Calculated properties

When MnTa4C2S4 [P2/m] is calculated with r2SCAN, the DOS at E_F is 0.26 per eV per atom.